DFT results

Within MACE-MPA-0 (machine-learned potential), La3YS6 (P3m1, #156) is found to have a formation enthalpy of -2.10 eV per atom.
MoNbRuCu (P2/m, #10) was studied in r2SCAN, where its density of electronic states g(E) within roughly 0.2 eV on either side of the Fermi level equals 0.671 states/eV per atom, its ⟨v_F⟩ equals 4.737 10⁵ m/s, its orientationally averaged unscreened plasma frequency equals 5.955 eV and its direction-averaged resistivity scaling figure of merit (ρ_0λ) equals 8.207 10⁻¹⁶ Ω m².